formula & space group & system & theory & result \\
\hline
orthorhombic germanium(II) sulfide & - & - & r2SCAN+rVV10 & net moment 0.0 μB per atom \\
Ca$_{4}$Sb$_{2}$O$_{9}$ & P$\bar{3}$c1 & - & HSE06 hybrid DFT & theoretical least direct gap 5.03 eV; theoretical band gap with spin-orbit coupling 4.95 eV; density 4.46 g/cm³; energy above competing phases 7 meV/atom \\
Cd2GeSiP4 & I-4 & - & r2SCAN meta-GGA & density 4.28 g/cm³; energy above competing phases -1 meV/atom; cohesive energy 3.26 eV/atom \\
indium pyrosilicate & C2/m & - & HSE06 hybrid DFT & complexity factor of the electrons in HSE06 1; electron mass in HSE06, in the lightest direction 0.37 mₑ; electron mass in HSE06, in the heaviest direction 0.43 mₑ; assured complexity factor of the electrons in HSE06 1; assured density-of-states mass of the electrons in HSE06 0.39 mₑ; least vertical distance from the electrons' band to the next, near its edge, in HSE06, up to 5 eV 3.53 eV \\
Ag2CdSiSe3S & P1 & (010) surface & r2SCAN meta-GGA & surface energy 0.3 J/m² \\
Pd$_{13}$Se$_{2}$ & P$\bar{1}$ & - & r2SCAN meta-GGA & ratio of the second-greatest to the greatest of the three principal plasma energies 0.95; share of sunlight that a flat surface absorbs 33 %; transmittance of daylight through a film 10 nm thick 23 %; plasmonic quality −ε1/ε2 at 633 nm 0.47; reflectance at 633 nm 65 %; contrast of the reflectance between polarisations at 633 nm 2 points \\
Cu$_{3}$MgFe$_{2}$O$_{8}$ & C2/m & start: HSE06 & DFT (HSE06) & band gap of the HSE06 run from which G0W0 starts 0.90 eV \\
Ca$_{3}$Sb$_{2}$O & Cmcm & - & r2SCAN+rVV10 & theoretical band gap 0.0 eV \\
calcium scandium oxide & Pnma & - & an optimally tuned hybrid & theoretical band gap 6.0 eV \\
HfSe & P$\bar{6}$m2 & - & r2SCAN meta-GGA & energy of formation -1.3 eV per atom \\
CaZrTi$_{2}$O$_{7}$ & P$\bar{1}$ & - & r2SCAN+rVV10 & density 4.48 g/cm³; energy above competing phases -5 meV/atom; cohesive energy 7.01 eV/atom \\
La$_{2}$PtCu$_{3}$ & Imm2 & gap: HSE06, wavelength: 193, period: 100, width: 30, height: 150 & Meep, on PBEsol & wire-grid extinction ratio at 193 nm 11.7 dB; wire-grid transmittance at 193 nm 25 % \\
MoTeSe & P$\bar{3}$m1 & - & HSE06 hybrid DFT & theoretical band gap 1.0 eV \\
GeSeS & I2$_{1}$2$_{1}$2$_{1}$ & - & r2SCAN meta-GGA & theoretical band gap 2.2 eV \\
Ba$_{2}$MgAs$_{2}$ & Ibam & - & r2SCAN+rVV10 & bulk modulus 42 GPa \\
Zn$_{2}$PN$_{3}$ & Cmc2$_{1}$ & - & r2SCAN, of the electrons alone, at long wavelengths & birefringence 0.014; refractive index 2.241 \\
Mg2GaAsN4 & Pmn21 & - & Slack's formula on r2SCAN's elastic constants & lattice thermal conductivity at 300 K by Slack's formula 11.3 W/(m K) \\
Cu2ZnSiSe2S2 & C2 & - & HSE06 hybrid DFT & net moment 0.0 μB per atom \\
antiperovskite Ca$_{3}$BiN & Pm$\bar{3}$m & - & AMSET without the carriers' screening of phonons (r2SCAN's bands fitted to HSE06's, with spin-orbit coupling) & share of polar phonons in the pure crystal's scattering of holes at 600 K 99 %; ratio of the best axis's peak power factor with holes at 600 K by AMSET to the worst axis's at that doping 1.0; peak power factor with holes at 600 K by AMSET along the best axis 6.7 μW/(cm K²); conductivity with 10¹⁹ holes per cm³ at 600 K by AMSET 138 S/cm; mobility with 10¹⁹ holes per cm³ at 600 K by AMSET 86 cm²/(V s) \\
CuInTeS & Cc & - & r2SCAN meta-GGA & net moment 0.0 μB per atom \\
Y$_{2}$AlS & Cmcm & - & linear response in r2SCAN & electron-phonon coupling λ 0.46 \\
NdCuAg(001) slab & C2/m & - & r2SCAN meta-GGA & work function 3.9 eV \\
Ga$_{3}$SiCN$_{3}$ & Pm & - & HSE06 hybrid DFT & theoretical band gap 3.9 eV \\
Nd$_{4}$Hg$_{3}$ & R$\bar{3}$ & - & r2SCAN meta-GGA & energy of formation -0.5 eV per atom \\